{"formula": "ZrBi2O5", "sg": "Pnma", "xc": "r²SCAN shifted to the HSE06 gap", "refractive index in the long-wavelength limit": 2.53, "electronic dielectric constant": 6.39, "n at 589 nm": 2.66, "birefringence Δn at long wavelengths": 0.143, "Δn(589 nm)": 0.167, "direct optical absorption onset E_onset at 1 μm⁻¹ [eV]": 3.10}
{"formula": "ordered Hf0.5Ti0.5O2", "sg": "P1", "xc": "r²SCAN shifted to the HSE06 gap", "refractive index in the long-wavelength limit": 2.20, "electronic dielectric constant": 4.84, "n at 589 nm": 2.26, "birefringence Δn at long wavelengths": 0.108, "Δn(589 nm)": 0.123, "Abbe no.": 27, "measured": "Hf0.5Ti0.5O2 (orthorhombic, Pbcn): refractive index = 2.08 (film, at 550 nm, as deposited, XPS Hf:Ti 0.48:0.52)"}